First-principles data

At the HSE06 level, the (10-10) surface of Y3CuAl5 (space group No. 189) (6.0 Å thick) shows a vacuum work function of 3.40 eV. At the PBEsol level, Ca4LaY3Te7S (space group No. 12) (mid pair) shows a density of states within about 0.4 eV of the Fermi energy of 0.433 states/eV per atom and a pair interaction energy E_int (negative values indicate attraction) of 0.261 eV. According to AM05, Ag substituting for Mo in cubic perovskite BaMoO3 (space group Pm-3m) (1 in 8) (remark: doubtful: it includes the strain energy of another functional's geometry) has a ΔE_sub of 4.34 eV. According to PET-OMAD-S+D3(BJ) (machine-learned potential), a silicon atom occupying an aluminum lattice site (Si_Al) (site 1 of 4) in Ga2Al2NP3 (space group No. 6) (1 of 8 replaced) has a ΔE_sub of -0.04 eV.